Formula  Space group  Case  Functional  Remark  Result
tetragonal Al4CN2O  I-42m, tetragonal  neutral nitrogen vacancy, 40-atom cell  AM05  doubtful  net spin moment of the cell 0.000 μB; largest spin moment on one atom 0.000 μB
rhombohedral magnesium cadmium zinc telluride Mg2CdZnTe4  R3m, rhombohedral  -  r²SCAN  -  volume 32.8 Å³/atom
rhombohedral platinum gallium silicide Pt6Ga8Si(10-11) slab  R-3, rhombohedral  11.7 Å film  r²SCAN  -  density of states within about 0.2 eV of the Fermi level 0.281 states/eV per atom
orthorhombic Ca2PtAu intermetallic  Amm2, orthorhombic  sodium on the calcium site (next to 4 Au and 3 Pt), 1 in 12  r²SCAN  -  lattice constant a 4.409 Å; lattice constant b 3.973 Å; lattice constant c 10.84 Å; mean distance from the doped site to its 7 nearest neighbours 3.104 Å; change in volume per atom -0.624 %
monoclinic Y8C4Bi  C2/m, monoclinic  neutral carbon vacancy (site 1 of 2), 26-atom cell  r²SCAN  -  mean outward shift of the defect site's first shell of neighbours 0.105 Å; largest shift of a host atom 0.209 Å
L10 NiPt  -  silver on the nickel site, 1 in 16  GGA-PBEsol  -  substitution energy 0.85 eV
cubic HfTaIr6 intermetallic  Fm-3m, cubic  -  r²SCAN  -  bulk modulus 329 GPa
Cs2Li2ThSe4  C2/m  neutral Se vacancy (3-fold site), 27-atom cell  MS1  -  net spin moment of the cell 0.001 μB; largest spin moment on one atom 0.060 μB
monoclinic CsSnF2Br  Cm, monoclinic  -  BEEF-vdW  doubtful  mean electron mass 0.62 m_e
tetragonal Co2Ni3Cu2 intermetallic  I4mm, tetragonal  (100) face, 4.9 Å film  GGA-PBEsol  -  calculated band gap 0.00 eV
rhombohedral PtCu6 intermetallic  R-3, rhombohedral  -  GGA-PBEsol  -  energy of formation -0.07 eV/atom
Cd4Hg4TeS7  P1  -  HSE  -  energy of mixing from CdHgS2 and CdHgTe2 in the I-42d structure 15.49 meV/atom
tetragonal sodium beryllium phosphide NaBeP(100) slab  P4/nmm, tetragonal  9.4 Å film  r²SCAN  -  calculated band gap 1.59 eV
tetragonal Ba2Ga3Sn5 intermetallic  P-4m2, tetragonal  neutral barium vacancy, 30-atom cell  r²SCAN  -  density of states within about 0.4 eV of the Fermi level 0.385 states/eV per atom
SrPdZnSn2 intermetallic  -  thin (100)-oriented layer, about 9 Å thick (on the ordered crystal's own axes), with Ni for the outermost Pd  LDA  -  work function 3.55 eV
hafnium zirconium tantalum silicide HfZrTa2Si2  -  thin (100)-oriented layer, about 8 Å thick, with V for the outermost Ta  HISS  -  calculated band gap 0.00 eV